First-principles data

When ScCo2 (Fd-3m) (no spin) is calculated with r2SCAN, the bulk modulus is 177 GPa.
We ran r2SCAN+rVV10 on Zr3WN6 (Iba2) and found that its bulk modulus is 169 GPa.
When Ni5GeAs (P4/mmm, tetragonal) is calculated with r2SCAN, the bulk modulus is 192 GPa.
We ran r2SCAN+U on Li5Fe3As2O10 (P1, triclinic) and found that its bulk modulus is 100 GPa.
We ran r2SCAN on Co2ZnGa (I4/mmm, tetragonal) and found that its bulk modulus is 143 GPa.
When TiSn9O20 (C2/m, monoclinic) is calculated with r2SCAN, the bulk modulus is 210 GPa.
We ran r2SCAN+rVV10 on CsRbSe5 (P212121) and found that its bulk modulus is 15 GPa.
When Sc3AlN (Pm-3m, cubic) is calculated with r2SCAN, the bulk modulus is 116 GPa.